DFT results

trigonal VHfTaC<sub>3</sub> (P-3m1), +0.8% uniaxial strain along [0001]
functional: PET-OMat-S (machine-learned potential)
strain energy: 0.816 meV/atom
σ<sub>uniaxial</sub> (tensile > 0): 3.109 GPa

orthorhombic Mn<sub>5</sub>FeSn<sub>2</sub> (Amm2)
functional: PET-OMat-S (machine-learned potential)
lowest Γ-point phonon frequency excluding acoustic modes (imaginary reported as negative): 94.89 1/cm

tetragonal TiCuPtAl (P4mm)
functional: PBEsol
formation energy from the elements: -0.59 eV per atom

monoclinic HfZr<sub>4</sub>AlN<sub>6</sub> (Pm)
functional: PBEsol
ρ<sub>calc</sub>: 8.056 g cm⁻³
mean nearest-neighbour distance: 2.180 Å
unit-cell parameter a: 5.519 Å
unit-cell parameter b: 3.148 Å
lattice constant c: 7.764 Å
β (conventional cell): 90.22 deg